Calculated properties

hexagonal Co (#194), cleavage fracture on a (0001) plane decorated with Sc_Co substitutional defects, 4.78 Sc atoms/nm² (1 per 4 primitive surface cells), charge-neutral supercell, cleaved between atomic layers 1.98 Å apart by r²SCAN on rescaled PBEsol geometries (remark: not checked against measurements) → relaxed cleavage energy (sum over both faces) 3.36 J/m²
cubic Al (#225), cleavage fracture on a (111) plane decorated with Y_Al substitutional defects, 3.63 Y atoms/nm² (1 per 4 primitive surface cells), charge-neutral supercell, cleaved between atomic layers 2.30 Å apart by r²SCAN+rVV10 on r²SCAN geometries (remark: not checked against measurements) → relaxed cleavage energy (sum over both faces) 1.936 J/m²
Cu (Fm-3m), cleavage through a sheet of W on Cu sites in the (111) plane, 4.52 W per nm² or 1 per 4 primitive cells of the plane, neutral cell, cut between atomic planes 2.06 Å apart by r²SCAN+rVV10 on r²SCAN geometries (remark: not checked against measurements) → relaxed cleavage energy (sum over both faces) 3.99 J/m²